ωB97X-D3(BJ) gives gaseous Fe(CO)3(thf) (name: tricarbonyl(tetrahydrofuran)iron) a Fe–C distance (center to ligand) of 1.838 Å, a Fe–O distance (center to ligand) of 2.064 Å, a bond angle ∠(C–Fe–C) of 99 °, a smallest angle between Fe–C and Fe–O bonds at the same Fe atom of 117 ° and a largest ∠C–Fe–O of 122 °.